formula	symmetry	system	functional	work function [eV]
TaW₂Mo (111)	No. 12	-	r2SCAN	4.32
Ni₅AlP (113)	No. 123	no spin	r2SCAN	4.90
ThNi2Si2	I4/mmm	(102) surface, no spin	r2SCAN	4.22
Ta2Bi	P4/nmm	(001) surface	r2SCAN	4.04
BaCuGe (100)	No. 62	-	r2SCAN	3.33
V₃O (010)	No. 12	-	r2SCAN	4.19
Na₂Sr₅Ca₄Sn₃O₄ (021)	No. 65	-	r2SCAN+rVV10	2.38
MoB₄ (101̄7)	No. 166	-	r2SCAN+rVV10	4.97